First-principles data

With PET-OMat-S (machine-learned potential), we obtain for LaY3O6 [#146] (-1.2% (0001) biaxial strain) an E_strain of 3.569 meV atom⁻¹ and an average in-plane normal stress (+ tensile, − compressive) of -2.970 GPa. Calculations on MnCoNi2 [Pmmm] (-2.4% biaxial strain in the (001) plane) with DFT (LDA) (remark: not the ground state; doubtful) yield an E_strain of 17.51 meV atom⁻¹ and an average in-plane normal stress (+ tensile, − compressive) of -12.29 GPa. With rigid-ion Morse (force field), we obtain for Sn2GeSiO8 [Pmmm] (+1.6% uniaxial strain along [100]) an E_strain of 2.911 meV atom⁻¹ and a σ (uniaxial, tension positive) of 5.518 GPa. With rigid-ion Morse (force field), we obtain for GeSi2O6 [#5] (-1.6% axial strain in the [001] direction) an E_strain of 0.851 meV atom⁻¹ and a σ (uniaxial, tension positive) of -1.220 GPa. Calculations on InAlP2 [#156] (+2% axial strain in the [1-100] direction) with SevenNet-l3i5 (machine-learned potential) yield an E_strain of 2.786 meV atom⁻¹ and a σ (uniaxial, tension positive) of 1.938 GPa. With CHGNet 0.3.0 (machine-learned potential), we obtain for B2 CoFe [#221] (-3% axial strain along [110] at fixed cross-section) an E_strain of 8.635 meV atom⁻¹ and a σ (uniaxial, tension positive) of -8.226 GPa. With MEAM (force field), we obtain for FeCoNi [#156] (+0.5% (0001) biaxial strain) an E_strain of 0.610 meV atom⁻¹ and an average in-plane normal stress (+ tensile, − compressive) of 1.710 GPa. With AM05, we obtain for vacancy-ordered double perovskite Cs2SnCl6 [#225] (-0.75% (001) biaxial strain) an E_strain of 0.233 meV atom⁻¹ and an average in-plane normal stress (+ tensile, − compressive) of -0.102 GPa. With PET-OMat-S (machine-learned potential), we obtain for CoNi3B2 [#42] (-1.5% axial strain in the [001] direction) an E_strain of 2.189 meV atom⁻¹ and a σ (uniaxial, tension positive) of -5.370 GPa. With PET-OMAD-S (machine-learned potential), we obtain for Nb2C [P-3m1] (+0.75% shear strain between [11-20] and [0001]) an E_strain of 0.102 meV atom⁻¹ and a σ_shear of 0.274 GPa. With CHGNet 0.3.0 (machine-learned potential), we obtain for MgZn3O4 [#38] (-3% axial strain in the [010] direction) an E_strain of 2.990 meV atom⁻¹ and a σ (uniaxial, tension positive) of -2.499 GPa. With SevenNet-l3i5 (machine-learned potential), we obtain for MgCdZnO3 [#164] (-1% (11-20) biaxial strain) an E_strain of 1.724 meV atom⁻¹ and an average in-plane normal stress (+ tensile, − compressive) of -2.503 GPa. Calculations on high quartz (SiO2) (biaxially strained by +3% in the (10-10) plane, cell otherwise fixed) with non-SCC DFTB (tight binding) yield an E_strain of 23.94 meV atom⁻¹ and an average in-plane normal stress (+ tensile, − compressive) of 9.326 GPa. Calculations on SnSi3CGe3 [#8] (+1% (100) biaxial strain) with GFN1-xTB (tight binding) yield an E_strain of 2.177 meV atom⁻¹ and an average in-plane normal stress (+ tensile, − compressive) of 1.687 GPa. Calculations on tetragonal NiZn (-1.5% axial strain in the [100] direction) with PET-OMat-S (machine-learned potential) yield an E_strain of 1.046 meV atom⁻¹ and a σ (uniaxial, tension positive) of -1.875 GPa. With EAM (force field), we obtain for Ta7Fe6 [#166] (+1.6% (0001) biaxial strain) an E_strain of 7.319 meV atom⁻¹ and an average in-plane normal stress (+ tensile, − compressive) of 4.968 GPa. Calculations on Ta2AsP [Imm2] (-2.25% biaxial strain in the (001) plane, other dimensions held) with DFT (PBE) yield an E_strain of 26.95 meV atom⁻¹ and an average in-plane normal stress (+ tensile, − compressive) of -11.97 GPa. With PET-OMat-S (machine-learned potential), we obtain for Pb4SnSe5 [I4/mmm] (+3% biaxial strain in the (001) plane) an E_strain of 17.57 meV atom⁻¹ and an average in-plane normal stress (+ tensile, − compressive) of 2.987 GPa. Calculations on HgZnSe2 [#160] (+0.8% (11-20) biaxial strain) with DFT (PBE) yield an E_strain of 0.699 meV atom⁻¹ and an average in-plane normal stress (+ tensile, − compressive) of 0.663 GPa. Calculations on Th2N2BrCl [#11] (+1.5% (001) biaxial strain) with r2SCAN+rVV10 yield an E_strain of 3.952 meV atom⁻¹ and an average in-plane normal stress (+ tensile, − compressive) of 2.047 GPa. Calculations on SnGe6Si [P3m1] (-1.5% uniaxial strain along [0001]) with PET-MAD-S 1.6 (machine-learned potential) yield an E_strain of 1.893 meV atom⁻¹ and a σ (uniaxial, tension positive) of -1.739 GPa. Calculations on Ag3In3SnSb [#25] (+2.4% axial strain along [010] at fixed cross-section) with DFT (PBEsol) (remark: doubtful) yield an E_strain of 3.936 meV atom⁻¹. With rigid-ion Morse (force field), we obtain for NiO [#131] (+2% axial strain along [100] at fixed cross-section) an E_strain of 3.877 meV atom⁻¹ and a σ (uniaxial, tension positive) of 5.154 GPa. Calculations on Zn10SSe8Te [Cm] (-1% biaxial strain in the (001) plane) with PBE+D3(BJ) yield an E_strain of 1.470 meV atom⁻¹ and an average in-plane normal stress (+ tensile, − compressive) of -1.045 GPa. With PET-OMat-S+D3(BJ) (machine-learned potential), we obtain for MgZnO2 [#8] (+1.5% (001) biaxial strain) an E_strain of 2.969 meV atom⁻¹ and an average in-plane normal stress (+ tensile, − compressive) of 2.601 GPa. With PET-OMat-S (machine-learned potential), we obtain for FeCo2 [P-6m2] (+2.4% biaxial strain in the (0001) plane, other dimensions held) an E_strain of 3.211 meV atom⁻¹ and an average in-plane normal stress (+ tensile, − compressive) of 0.406 GPa. Calculations on Ni2GeSi [#26] (+3% axial strain in the [001] direction) with DFT (PBE) (remark: doubtful) yield an E_strain of 5.837 meV atom⁻¹. With PET-OMat-S (machine-learned potential), we obtain for Ti3W2Al11 [#99] (-2.4% axial strain along [110] at fixed cross-section) an E_strain of 7.968 meV atom⁻¹ and a σ (uniaxial, tension positive) of -7.111 GPa. With DFT (PBEsol), we obtain for Sn2STe [#8] (-1% axial strain in the [100] direction) an E_strain of 0.469 meV atom⁻¹ and a σ (uniaxial, tension positive) of -0.554 GPa. Calculations on In2Ga3AlN6 [Pm] (-0.75% biaxial strain in the (001) plane) with DFT (PBE) yield an E_strain of 1.672 meV atom⁻¹ and an average in-plane normal stress (+ tensile, − compressive) of -2.618 GPa. Calculations on GaAl2As3 [#156] (biaxially strained by +2.4% in the (0001) plane, cell otherwise fixed) with PET-MAD-S 1.6+D3(BJ) (machine-learned potential) yield an E_strain of 13.38 meV atom⁻¹ and an average in-plane normal stress (+ tensile, − compressive) of 3.765 GPa. With DFT (PBE), we obtain for InAl2N3 [#156] (+2% axial strain in the [11-20] direction) an E_strain of 3.335 meV atom⁻¹ and a σ (uniaxial, tension positive) of 4.279 GPa.